Computed values

- Ar diffusion in bulk Ru: r2SCAN meta-GGA (remark: this method missed its lab check) overall diffusion activation energy (migration plus any defect formation) 3.72 eV
- diffusion of Mg along the fcc Cu Σ5 (210)[001] symmetric tilt GB: RPBE (remark: the same calculation in r2SCAN missed its lab check) Q = E$_{f}$ + E$_{m}$ along [001] (E$_{f}$ = 0 if no defect must form) 1.13 eV, Q = E$_{f}$ + E$_{m}$ along [1$\bar{2}$0] (E$_{f}$ = 0 if no defect must form) 1.13 eV